First-principles data

crystal; space group; system; functional; valence band maximum below the vacuum level [eV]
MgZn₂SeTe₂(1 0 0); Imm2; 8.5 Å film; PBE0@PBE; 6.37
cubic diamond (C); -; (1 1 1) facet, 4.1 Å film, hydrogen-capped; DFT (PBEsol); 4.11
AlInO₃(101̄0); P6₃/mmc; 5.7 Å film; rev-vdW-DF2; 6.16
chalcopyrite CuGaSe₂(1 1 0); -; 5.9 Å film; HSE06+D3(BJ); 6.00